4H-SiC (P63mc) doped with gallium to 3.0×10²¹ cm⁻³ (6.25% of the carbon sites), periodic array of neutral dopants, site beside 4 Si (hexagonal), at the undoped r2SCAN lattice, site symmetry 3m, no spin-orbit coupling | LAK on r2SCAN geometries (remark: not checked against measurements; another form is close in energy, and other methods may prefer it; the conduction band edge is ill-defined) | shift on doping of the lowest level into which the conduction band edge splits (minority spin): -0.546 eV | spectral weight of the lowest level into which the conduction band edge splits (minority spin): 14 % | shift on doping of the second-lowest level into which the conduction band edge splits (minority spin): -0.061 eV | spectral weight of the second-lowest level into which the conduction band edge splits (minority spin): 11 % | shift on doping of the third-lowest level into which the conduction band edge splits (minority spin): 0.263 eV | spectral weight of the third-lowest level into which the conduction band edge splits (minority spin): 58 %
bare W(110) slab, reaction phenol → OPh* + H* (by O-H scission), 1.13 nm² cell | r2SCAN+rVV10 (remark: not checked against measurements) | reaction energy (from the separated reactants to the adsorbed products): -4.28 eV
Ru(0001)-(2×2) with 0.25 ML of O in hcp sites, surface Ru atom (bonded to H and 9 Ru; 1.2 Å below the adsorbate-free surface's top heavy atom; one of 2 alike) beside reacted SiH4 (split into SiH2 (on Ru) and 2 × H (on Ru)), coverage 0.99 per nm² | r2SCAN+rVV10 (remark: other products may be lower) | bond length Ru-H: 1.90 Å | shortest bond length Ru-Ru: 2.56 Å | longest bond length Ru-Ru: 2.72 Å
zinc-blende Si0.5Ge0.5 (space group No. 216), Vac_Si, an ordered alloy, in its lowest form at each charge | DFT-HSE06 (remark: not checked against measurements) | change in formation energy at a hydrostatic volume change of -1.5% (charge +1, Fermi level at the valence band top): -69 meV | change in formation energy at a hydrostatic volume change of +1.5% (charge +1, Fermi level at the valence band top): 42 meV | change in formation energy at +2% biaxial strain in the (001) plane in the most favourable orientation (charge +1, Fermi level at the valence band top): 135 meV | change in formation energy at +1% strain under uniaxial stress along [110] in the most favourable orientation (charge +1, Fermi level at the valence band top): 12 meV
the reaction CH2C* → CH2* + C* on Si-terminated Mo5Si3(110) | rev-vdW-DF2 (remark: not checked against measurements) | reaction energy (each species adsorbed separately): 0.80 eV
Al(111) (clean surface), N atom (bonded to 2 H and C, and to Al of the surface) of intact adsorbed aniline, coverage 0.91 per nm² | r2SCAN ΔSCF on r2SCAN+rVV10 geometries (remark: not checked against measurements) | core-level N 1s binding-energy shift (relative to N bonded to 2 H and C in gaseous aniline, after adding the adsorbate-free surface's work function): -0.34 eV | initial-state part of the N 1s shift (relative to N bonded to 2 H and C in gaseous aniline, after adding the adsorbate-free surface's work function): 2.25 eV | final-state (screening) part of the N 1s shift (relative to N bonded to 2 H and C in gaseous aniline, after adding the adsorbate-free surface's work function): -2.59 eV
third transition state in the aqueous cleavage of the Si-O bond of Si-OH at a corner of the cage Si4O6, whose other corners bear H (a cluster model of SiO2) by F⁻, 3 further explicit waters, etchant at 1 mol/L, associative path; at this point: 3 H transfers | ωB97M-V/SMD//B3LYP-D4 | Si-O Wiberg bond order (bond to the leaving group): 0.51 | intrinsic atomic orbital charge on the central Si: 1.83 e | intrinsic atomic orbital charge on the leaving O: -0.85 e
gaseous V(OH)3, name: trihydroxovanadium | ωB97X-D3(BJ) | Hirshfeld charge on the V atom: 0.59 e | least positive Hirshfeld charge on one hydroxo ligand: -0.21 e | most positive Hirshfeld charge on one hydroxo ligand: -0.18 e | Hirshfeld spin population on the V atom: 1.93 | lowest Hirshfeld spin population on one hydroxo ligand: 0.01 | highest Hirshfeld spin population on one hydroxo ligand: 0.04
isolated neutral Ti–Ru diatomic system, lowest electronic state found, spin-unrestricted | scalar-relativistic r2SCAN | expectation value of S² (1.2 Å apart): 0.00 | expectation value of S² (1.3 Å apart): 0.13 | expectation value of S² (1.4 Å apart): 0.16 | expectation value of S² (1.5 Å apart): 0.13 | expectation value of S² (1.6 Å apart): 0.00
amorphous SiBCN with 8% H (modelled as Si28B24N54C8H10), reaction B-N + H2 → B-H + H-N of one molecule with one B-N bond, at one 1.4 Å bond picked as typical, with the attacked B bonded to 2 N and 1 C, and the leaving N to 1 H, 1 B and 1 Si at angles of 120° and 123° to the bond | transition-state theory on r2SCAN+rVV10 (remark: not checked against measurements; the glass is a bond-switching model; the attacked bond doesn't fully break; no tunnelling or back reaction) | log10 of the prefactor in s⁻¹ (including the zero-point term, 25 °C): 10.8 | log10 of the prefactor in s⁻¹ (including the zero-point term, 400 °C): 10.5 | log10 of the prefactor in s⁻¹ (including the zero-point term, 900 °C): 10.3
zinc and hafnium co-doped zinc blende AlN, 4.17 at.% Zn and 4.17 at.% Hf on the cation sublattice, stress-free, one quasi-random Al44Zn2Hf2N48 cell | r2SCAN+rVV10 (remark: not checked against measurements) | lattice constant a: 4.398 Å
monoclinic hafnium oxide (space group No. 14), Br_O, on the O site with 3 Hf neighbours at a mean 2.08 Å, net spin 1 μB at charge +2 and 0 μB at charge +1 | DFT-HSE06 (remark: it has rearranged away from the named sites; one charge is never the lowest (negative U); from an extrapolated curve; such values missed their lab check) | relaxation energy (charge +2, from the geometry of charge +1): 1.14 eV | Huang Rhys factor (charge +2, from the geometry of charge +1): 43
(Mg, La) co-substituted perovskite SrTiO3 (1 Mg on Ti sites and 2 La on Sr sites per 4 formula units), lowest arrangement found, stress-free, space group P1, pseudocubic axes a ≤ b ≤ c, single domain at 0 K and fixed strain | DFT-PBEsol (remark: the same calculation in r2SCAN+rVV10 missed its lab check; the cell is polar, so this may be a frozen ferroelectric's response; omits the quantum motion that keeps real SrTiO3 non-polar) | permittivity between fields of ±1 MV/cm (along a): 107 | polarization induced by 1 MV/cm (along a, in the stiffer sense): 8.70 μC/cm² | energy density stored at 1 MV/cm (along a, in the stiffer sense): 3.69 J/cm³ | polarization induced by 1 MV/cm (along a, in the softer sense): 10.00 μC/cm² | energy density stored at 1 MV/cm (along a, in the softer sense): 4.26 J/cm³
CrF4⁺ formation from gas-phase CrOF4 (e⁻ + CrOF4 → CrF4⁺ + O + 2e⁻) | PBE0-D3(BJ)//ωB97X-D3(BJ) (remark: not checked against measurements; the double hybrid and the other functionals disagree) | thermochemical threshold energy at 0 K: 13.34 eV
unmodified copper (100), ordered monolayer of the thiol C12H26S (R-SH → RS* + ½ H2, R = dodecyl), 3.94 molecules per nm², 1 per cell | rev-vdW-DF2 (remark: without the metal adatoms that real thiolates bind) | number of gauche bonds in the tails: 0 per cell | mean number of bonds to the surface: 4 per molecule | mean bond length from the molecule's S to the surface's Cu: 2.39 Å
YAl3N4 (space group Cm), Sn on Al's site, an ordered alloy, on the 2a site with 4 N neighbours at a mean 1.96 Å | DD-RSH-CAM (remark: a further charge may be stable; this method missed its lab check) | highest stable charge: 1 e
bare amorphous InGaZnO4, surface In atom (bonded to 4 O; 0.7 Å below the adsorbate-free surface's top heavy atom) beside reacted GaEt3 (split into C4H10Ga (on O) and C2H5 (on Ga)), coverage 0.86 per nm² | HSE06 ΔSCF on r2SCAN+rVV10 geometries (remark: its lab check passed, but had no case like this; one small patch, and a learned potential made the glass; its calibration, in a metal, may not carry over; other products may be lower) | core-level In 3d5/2 binding energy (from the vacuum level of the adsorbate-free surface, calibrated to one measured line): 450.78 eV
amorphous In-Ga-Zn oxide (In:Ga:Zn = 4:1:1), O atom (bonded to 4 In at 2.13 to 2.28 Å) (the higher in coupling of 2 such), defect-free, quenched sample 2 | LAK on r2SCAN geometries (remark: such values missed their lab check; a learned potential made the glass) | quadrupole coupling C_Q of ¹⁷O: 1.45 MHz
zinc-blende AlAs (space group F-43m), B on As's site, charge -2, no free-carrier scattering, 1e20 defects/cm³ | HSE06 (partly with r2SCAN force constants) + T-matrix and Boltzmann transport (remark: the same calculation in r2SCAN missed its lab check on dopants that give free carriers) | lattice thermal conductivity at 300 K (with only the defect's mass change): 58.3 W/(m K)
PtSi (platinum silicide) (space group No. 62), (2 0 1) surface plane, outer planes as cut: Si/Pt/Pt/Si at depths of 0.0/0.1/1.1/1.2 Å, axes: 5.7 × 3.6 × 6.0 Å | RPBE//rev-vdW-DF2 (remark: not checked against measurements) | work function: 5.0 eV [observed: PtSi (Pnma): work function = 5.4 eV (approximate mid-value of reported values)]
alpha-cristobalite SiO2 (101) with NH2 sites at an areal density of 4.9 per nm², reaction N-H* + Zr(NMe2)4 → N-Zr(NMe2)3* + HNMe2 (first ligand exchange), 1.63 nm² cell | rev-vdW-DF2//r2SCAN+rVV10 (remark: r2SCAN+rVV10 missed its lab check on barriers; the surface is metastable, as it has a lower form) | activation barrier (from the adsorbed state): 0.45 eV | transition-state energy (relative to the separated reactants): -0.37 eV | reverse barrier (from the adsorbed products): 0.82 eV | overall barrier (largest rise from any state to a later one, desorption included): 0.93 eV
gas-phase dissociative electron attachment e⁻ + SnEt2Cl → SnEt2 + Cl⁻ | PBE0-D3(BJ)//ωB97X-D3(BJ) (remark: not checked against measurements) | thermochemical threshold energy at 0 K: -0.36 eV
bilayer of H-WSTe (Te-W-S from the bottom) on WSe2 in AbA AcA stacking, sites lettered from the bottom, anions in capitals, strained to a common lattice | r2SCAN+rVV10 (remark: not checked against measurements) | energy relative to AbA BaB stacking: 75.64 meV per unit cell | interlayer spacing between the facing atomic planes: 4.022 Å | electrostatic potential step (vacuum above minus below): -1414.3 mV
amorphous Si3N4 surface with 4.3 NH2 nm⁻² and 4.3 NH nm⁻², reaction [C5H7O2]* + HfCl4 → Cl* + [C5H7O2]HfCl3 at a full inhibitor layer of acetylacetone (enol) (bound by Hacac + NH2* → C5H7O2* + NH3; 3.4 per nm²), 1.16 nm² cell, gas at 10 Pa | transition-state theory on optB88-vdW//r2SCAN+rVV10 (remark: not checked against measurements; its edge-sharing tetrahedra may be unusually reactive; one patch of a glass that a learned potential made; the slab has a lower form; with estimated vibrations) | log10 of the rate constant of the reaction from the adsorbed state in s⁻¹ (250 °C): -16.6
O interstitial in an amorphous In-Zn mixed oxide (In:Zn = 1:1 by moles of metal), charge 0, as a peroxide ion, with O bonded to Zn at 1.98 Å, Zn at 2.10 Å, In at 2.62 Å, and O bonded to Zn at 2.03 Å, In at 2.11 Å | DFT-r2SCAN (remark: a learned potential made the glass) | O-O bond length: 1.495 Å | highest harmonic wavenumber of the defect's atoms, with the host held: 862 cm-1 | mean Bader charge of that O: -0.71 e
RhSi (rhodium silicide) (space group No. 198), glide by [010] on the (001) slip plane, between atomic planes 1.43 Å apart | DFT-r2SCAN | slip vector length: 4.683 Å
bare (001) surface of C54-TiSi2, surface Ti atom (bonded to H and 8 Si, and to C of the adsorbate; level with the adsorbate-free surface's top heavy atom; one of 2 alike) beside intact adsorbed GaEt3, coverage 0.64 per nm² | r2SCAN ΔSCF on r2SCAN+rVV10 geometries (remark: its lab check passed, but had no case like this; the thin slab distorts; the surface is metastable, as it has a lower form; at best metastable, as a reacted form is lower) | core-level Ti 2p3/2 binding-energy shift (relative to the substrate's own line): 0.47 eV | initial-state part of the Ti 2p3/2 shift (relative to the substrate's own line): 0.86 eV | final-state (screening) part of the Ti 2p3/2 shift (relative to the substrate's own line): -0.39 eV
the gas-phase dissociation AsO2(OH)⁻ → AsO(OH) + O⁻ | ωB97M-V//ωB97X-D3(BJ) (remark: not checked against measurements) | dissociation energy at 0 K: 3.66 eV
ZrB12 (space group Fm-3m) | optB88-vdW//rev-vdW-DF2 (remark: not checked against measurements) | energy of formation: -0.2 eV per atom
H-covered 2×2 InN(0001) with adsorbed N adatoms, reaction H* + H* → H2(g) (recombinative desorption) at an adatom and the nearest rest atom (N-H and In-H), 1.30 nm² cell | transition-state theory on rev-vdW-DF2//r2SCAN+rVV10 (remark: r2SCAN+rVV10 missed its lab check on barriers) | log10 of the rate constant of crossing the barrier in s⁻¹ (400 °C): -4.6 | log10 of the rate constant of crossing the barrier in s⁻¹ (550 °C): -1.3 | log10 of the rate constant of crossing the barrier in s⁻¹ (700 °C): 1.0
elementary step MoO2(C2H5)Br* + * → MoO2(C2H4)Br* + H* on Mo(110) | rev-vdW-DF2 | C-H distance in the transition state (breaking bond): 1.48 Å | magnitude of the transition state's imaginary frequency (rigid slab): 806 cm-1 | net Bader charge on the adsorbate in the transition state: -2.64 e | zero-point correction to the forward barrier: -0.18 eV
HfSiO4 (space group I41/amd), N on O's site next to interstitial H, charge +1, spin 1/2, about C1 symmetry, nucleus: Si with 3 O at 1.60 to 1.61 Å and 1 N at 1.75 Å, 1.75 Å from the atom with the most spin | PBEsol on HSE06 geometries (remark: this charge is never the stable one; the isotropic part lacks core polarization) | isotropic ²⁹Si hyperfine coupling a: 24.2 MHz | axial ²⁹Si hyperfine coupling b (A∥ = a + 2b): -0.25 MHz